Simulation summary

Ag substituting for Al at the Σ3 (111)[1-10] symmetric tilt grain boundary in CsCl-type RuAl, 1.62 solutes per nm² of boundary
functional: RPBE
remark: not checked against measurements
segregation energy from the same sort of site in bulk RuAl (negative if bound) at the most stable site: -1.20 eV